Task: estimate the r2SCAN+rVV10 result for ZrGe<sub>2</sub>(021) on top of ZnSiO<sub>3</sub>(010) (remark: this method failed a lab check: work of separation).
Answer: interface separation energy 0.85 J m-2

Task: estimate the r2SCAN+rVV10 result for cubic calcium(110) deposited on orthorhombic lanthanum chromite (100) (remark: this method failed a lab check: work of separation).
Answer: interface separation energy 2.37 J m-2

Task: estimate the DFT (r2SCAN) result for ZrIr<sub>3</sub>/AlN(10-10).
Answer: interfacial energy 2.24 J m-2

Q: What does r2SCAN+rVV10 give for the zinc blende-type BP(110)–Cu(111) interface?
A: The interfacial distance is 1.91 Å.

Task: estimate the r2SCAN with HSE06 band edges result for Ca<sub>5</sub>Sb<sub>3</sub>/CdSe(0001) (remark: this method failed its lab check).
Answer: φ<sub>Bn</sub> -0.33 eV and φ<sub>Bp</sub> 1.74 eV

Task: estimate the r2SCAN+rVV10 with dielectric-dependent hybrid r2SCAN band edges result for an AlGaAs<sub>2</sub>(100) [zincblende (110)]/CdSnP<sub>2</sub>(110) heterostructure (remark: not checked against measurements).
Answer: valence band lineup (AlGaAs<sub>2</sub> measured from CdSnP<sub>2</sub>) 0.00 eV and conduction band lineup (AlGaAs<sub>2</sub> measured from CdSnP<sub>2</sub>) 0.57 eV

Task: estimate the r2SCAN+rVV10 with HSE06 band edges result for Fm-3m Pd(111) on I-42d AgInSe2(101) (remark: this method failed a lab check: a barrier's change between two metals on one substrate).
Answer: φ<sub>Bn</sub> 0.02 eV and φ<sub>Bp</sub> 0.86 eV

Q: What does r2SCAN+rVV10 with HSE06 band edges give for the Sb(0001)/K<sub>2</sub>S(111) contact (remark: this method failed a lab check: a barrier's change between two metals on one substrate)?
A: The φ<sub>Bn</sub> is 2.79 eV and the φ<sub>Bp</sub> is 0.57 eV.